Relaxed structures from a DFT study of Be on Ga's site next to Si on Ga's site in GaAs (F-43m)

They can include metastable forms, forms that only their symmetry keeps from distorting, and reference structures, such as a clean host or a free molecule. Many lattices were held, and may come from another functional. Learned potentials proposed many of the starting structures, and made any amorphous part.

A supercell with the defect (108 As, 1 Be, 106 Ga and 1 Si atoms), relaxed in r2SCAN:
216
Lattice="0 0 -17.0037 17.0042 0 0 0 -17.0043 0" pbc="T T T"
Ga 8.492 -14.18 -17.002
Ga 14.181 -14.181 -16.977
Ga 11.342 -11.342 -17.002
Ga 14.18 -8.492 -17.002
Ga 0.046 -5.635 -16.974
Be 2.83 -2.83 -16.971
Ga 5.635 -0.046 -16.975
As 1.512 -4.169 -15.678
As 4.169 -1.512 -15.679
As 1.388 -15.637 -15.62
As 7.073 -15.601 -15.592
As 12.746 -15.588 -15.587
As 4.238 -12.769 -15.588
As 9.915 -12.756 -15.589
As 15.588 -12.746 -15.587
As 1.419 -9.915 -15.587
As 7.079 -9.92 -15.589
As 12.756 -9.915 -15.589
As 4.249 -7.073 -15.59
As 9.92 -7.079 -15.589
As 15.601 -7.073 -15.592
As 7.074 -4.249 -15.59
As 12.769 -4.238 -15.588
As 9.915 -1.419 -15.587
As 15.637 -1.388 -15.62
Ga 14.18 -16.982 -14.177
Ga 5.668 -14.181 -14.173
Ga 11.329 -14.166 -14.165
Ga 16.982 -14.18 -14.177
Ga 2.833 -11.337 -14.175
Ga 8.498 -11.334 -14.172
Ga 14.166 -11.329 -14.165
Ga 0.002 -8.495 -14.17
Ga 5.662 -8.495 -14.177
Ga 11.334 -8.498 -14.172
Ga 8.495 -5.662 -14.177
Ga 14.181 -5.667 -14.173
Ga 2.814 -5.633 -14.207
Ga 0.078 -2.864 -14.209
Ga 5.633 -2.814 -14.207
Ga 11.337 -2.833 -14.175
Ga 2.864 -0.078 -14.21
Ga 8.495 -0.002 -14.17
As 4.232 -15.604 -12.783
As 9.917 -15.589 -12.754
As 1.417 -12.768 -12.768
As 7.081 -12.756 -12.756
As 12.752 -12.752 -12.753
As 4.249 -9.919 -12.757
As 9.918 -9.918 -12.755
As 15.589 -9.917 -12.754
As 1.422 -7.072 -12.767
As 7.084 -7.084 -12.756
As 12.756 -7.081 -12.756
As 4.251 -4.251 -12.764
As 9.919 -4.249 -12.757
As 15.604 -4.232 -12.783
As 1.421 -1.421 -12.753
As 7.072 -1.422 -12.767
As 12.768 -1.417 -12.768
As 15.588 -15.588 -12.744
Ga 2.835 -14.183 -11.347
Ga 8.5 -14.172 -11.336
Ga 14.166 -14.166 -11.331
Ga 0 -11.343 -11.344
Ga 5.666 -11.336 -11.339
Ga 11.334 -11.334 -11.335
Ga 2.832 -8.494 -11.345
Ga 8.499 -8.499 -11.338
Ga 14.172 -8.5 -11.336
Ga 0.005 -5.661 -11.35
Ga 5.664 -5.664 -11.342
Ga 11.336 -5.666 -11.339
Ga 2.842 -2.842 -11.339
Ga 8.494 -2.832 -11.345
Ga 14.183 -2.835 -11.346
Ga 0.008 -0.008 -11.334
Ga 5.661 -0.005 -11.35
Ga 11.343 0 -11.344
As 1.418 -15.589 -9.919
As 7.08 -15.59 -9.924
As 12.753 -15.589 -9.919
As 4.248 -12.758 -9.924
As 9.918 -12.754 -9.919
As 15.589 -12.753 -9.919
As 1.418 -9.919 -9.926
As 7.083 -9.919 -9.92
As 12.754 -9.918 -9.919
As 4.25 -7.083 -9.921
As 9.919 -7.083 -9.92
As 15.59 -7.08 -9.924
As 1.418 -4.251 -9.92
As 7.083 -4.25 -9.921
As 12.758 -4.248 -9.924
As 4.251 -1.418 -9.92
As 9.919 -1.418 -9.926
As 15.589 -1.418 -9.919
Ga 0.003 -14.172 -8.502
Ga 5.667 -14.173 -8.503
Ga 11.335 -14.172 -8.5
Ga 2.835 -11.335 -8.504
Ga 8.501 -11.336 -8.502
Ga 14.172 -11.335 -8.5
Ga 0.004 -8.5 -8.502
Ga 5.667 -8.5 -8.502
Ga 11.336 -8.501 -8.502
Ga 2.835 -5.667 -8.5
Ga 8.5 -5.667 -8.502
Ga 14.173 -5.667 -8.503
Ga 0.004 -2.836 -8.501
Ga 5.667 -2.835 -8.499
Ga 11.335 -2.834 -8.504
Ga 2.836 -0.004 -8.502
Ga 8.5 -0.003 -8.502
Ga 14.172 -0.003 -8.502
As 4.252 -15.59 -7.084
As 9.922 -15.59 -7.081
As 15.589 -15.589 -7.085
As 1.419 -12.756 -7.083
As 7.085 -12.754 -7.085
As 12.755 -12.755 -7.083
As 4.249 -9.915 -7.083
As 9.919 -9.919 -7.085
As 15.59 -9.922 -7.081
As 1.416 -7.079 -7.079
As 7.083 -7.083 -7.084
As 12.754 -7.084 -7.085
As 15.59 -4.251 -7.084
As 4.249 -4.249 -7.08
As 9.915 -4.249 -7.083
As 1.419 -1.419 -7.084
As 7.079 -1.416 -7.079
As 12.756 -1.419 -7.083
Ga 2.84 -14.174 -5.666
Ga 8.501 -14.173 -5.667
Ga 14.174 -14.174 -5.667
Ga 0.006 -11.342 -5.66
Ga 5.669 -11.334 -5.668
Ga 11.336 -11.336 -5.667
Ga 2.837 -8.49 -5.658
Ga 8.501 -8.501 -5.667
Ga 14.173 -8.501 -5.667
Ga 0.006 -5.654 -5.651
Ga 5.667 -5.667 -5.659
Ga 11.334 -5.669 -5.668
Ga 2.833 -2.833 -5.655
Ga 8.49 -2.837 -5.658
Ga 14.174 -2.839 -5.666
Ga 0.002 -0.002 -5.67
Ga 5.654 -0.006 -5.651
Ga 11.342 -0.005 -5.659
As 4.253 -12.754 -4.251
As 12.754 -4.253 -4.25
As 1.425 -15.601 -4.248
As 7.084 -15.59 -4.25
As 12.767 -15.589 -4.237
As 9.92 -12.755 -4.249
As 15.589 -12.767 -4.237
As 1.417 -9.916 -4.249
As 7.084 -9.917 -4.249
As 12.755 -9.92 -4.249
As 4.244 -7.068 -4.235
As 9.917 -7.084 -4.249
As 15.59 -7.084 -4.25
As 1.42 -4.236 -4.223
As 7.068 -4.244 -4.235
As 4.236 -1.42 -4.223
As 9.916 -1.417 -4.249
As 15.601 -1.425 -4.248
Ga 0.033 -14.179 -2.833
Ga 5.669 -14.173 -2.834
Ga 11.336 -14.174 -2.83
Ga 2.842 -11.329 -2.837
Ga 8.502 -11.335 -2.832
Ga 14.175 -11.336 -2.83
Ga 0.008 -8.493 -2.828
Ga 5.668 -8.492 -2.832
Ga 11.335 -8.501 -2.832
Ga 8.492 -5.668 -2.832
Ga 14.174 -5.669 -2.833
Ga 2.86 -5.625 -2.787
Ga 5.625 -2.86 -2.787
Ga 0.012 -2.809 -2.791
Ga 11.329 -2.842 -2.837
Ga 2.809 -0.012 -2.791
Ga 8.494 -0.008 -2.828
Ga 14.179 -0.033 -2.833
As 4.26 -15.599 -1.416
As 9.915 -15.589 -1.418
As 15.638 -15.638 -1.378
As 7.084 -12.755 -1.417
As 12.768 -12.768 -1.416
As 1.419 -12.747 -1.417
As 4.251 -9.916 -1.416
As 9.919 -9.919 -1.414
As 15.589 -9.915 -1.417
As 1.42 -7.075 -1.416
As 7.063 -7.063 -1.409
As 12.755 -7.084 -1.417
As 9.916 -4.251 -1.416
As 15.599 -4.26 -1.416
As 7.075 -1.42 -1.416
As 12.747 -1.419 -1.417
As 4.141 -4.141 -1.326
As 1.468 -1.468 -1.29
Ga 2.835 -14.183 -0.031
Ga 0.004 -11.326 0
Ga 5.659 -11.343 -0.003
Ga 2.836 -8.491 0
Ga 8.49 -8.49 -0.003
Ga 11.343 -5.659 -0.002
Ga 5.615 -5.615 -0.024
Ga 8.491 -2.836 0
Ga 14.183 -2.835 -0.031
Si 0.036 -0.036 -0.015
Ga 11.326 -0.003 0
